Simulation summary

Task: estimate the MACE-MPA-0 (machine-learned potential) result for CsLiMgO2 (C2/m) (remark: without LO-TO splitting).
Answer: top optical phonon 547 cm-1

Q: What does LDA give for Nb3Rh (Pm-3n)?
A: The density of states within about 0.2 eV of the Fermi level is 0.803 states/eV per atom.

Q: What does TM give for Cu2 Nb1 Pt1 (P4/mmm, #123) (keeping the NbRu2Pt lattice)?
A: The calculated band gap is 0.00 eV.

Task: estimate the PBEsol result for Hf6 O1 (P-31m, #162) (keeping the Ti6O lattice).
Answer: density of states within about 0.2 eV of the Fermi level 0.390 states/eV per atom

Task: estimate the LDA result for chalcopyrite zinc tin phosphide (I-42d, #122) (+1.6% strain along [001], no Poisson relaxation).
Answer: energy relative to the unstrained cell 2.064 meV/atom and uniaxial stress, positive in tension 1.888 GPa

Q: What does PET-MAD-S 1.6+D3(BJ) (machine-learned potential) give for Hf2 Se6 Sn1 (P-3m1, #164) ((0001)-plane biaxial strain: +1%)?
A: The lowest optical phonon at the zone centre (negative if imaginary) is 17.39 cm⁻¹.

Task: estimate the PBEsol result for Cs3 Po2 S2 Ta1 (Fmm2, #42).
Answer: calculated smallest direct gap 1.706 eV

Task: estimate the HSE06 result for Li5 O5 Ta1 (C2/m, #12).
Answer: calculated smallest direct gap 5.584 eV